{"compound": "La2HgPdO6", "space_group": "P2_1/c, monoclinic", "method": "the study of doping limits (r2SCAN, against HSE06's band edges)", "p-type doping limit above the valence-band top [eV]": 1.11}
{"compound": "Cu3PSe4 (copper selenophosphate)", "space_group": "I-42m, tetragonal", "method": "the study of doping limits (r2SCAN, against HSE06's band edges)", "p-type doping limit above the valence-band top [eV]": -1.00, "n-type doping limit below the conduction-band bottom [eV]": 0.50}
{"compound": "alpha-terbium sesquisulfide", "method": "the study of doping limits (r2SCAN, against HSE06's band edges)", "p-type doping limit above the valence-band top [eV]": 0.05, "n-type doping limit below the conduction-band bottom [eV]": -1.22}
{"compound": "Hf4TeSe7", "space_group": "P3m1", "method": "the study of doping limits (r2SCAN+rVV10, against HSE06's band edges)", "p-type doping limit above the valence-band top [eV]": 0.09, "n-type doping limit below the conduction-band bottom [eV]": -1.19}